At the transition-state theory on rev-vdW-DF2//r2SCAN+rVV10 level, (cyclopentadienyl)tris(dimethylamido)hafnium adsorbed on a full inhibitor layer of bis(dimethylamino)dimethylsilane (bound by SiMe2(NMe2)2 + H* → SiC4H12N* + C2H7N; 2.1 per nm²), less one molecule per cell, on amorphous SiO₂ surface bearing 4.1 OH groups per nm² (at a gas pressure of 10 Pa, in a 1.45 nm² simulation cell) (remark: not checked against measurements; one patch of a glass that a learned potential made; the reference layer relaxed to a lower form; the slab has a lower form; with estimated vibrations) shows a log10(equilibrium coverage) of the molecularly adsorbed species at 250 °C, as a fraction of sites and with reactions neglected of -8.4.